DFT results

Formula; Symmetry; Theory; Remark; net magnetic moment μ [μB/atom]
C12H10CuN12; #2; r2SCAN+D4; -; 0.03
CsFeMnO6; #162; DFT-PBEsol; not the ground state; 0.33